[hybrid DFT (HSE06)] 4H-SiC [P6_3mc], complex of a missing carbon atom and a scandium atom occupying a silicon lattice site, 4H polytype, charge 0, spin 1/2, on the hexagonal site of C and the quasi-cubic site of Si, about Cs symmetry, nucleus: Si with 4 C at 1.88 to 1.89 Å, 6.28 Å from the atom with the most spin, mean of 2 alike (remark: the isotropic part lacks core polarization): A_iso(²⁹Si) = -14.4 MHz, anisotropic ²⁹Si hyperfine constant b (A∥ = a + 2b) = -1.17 MHz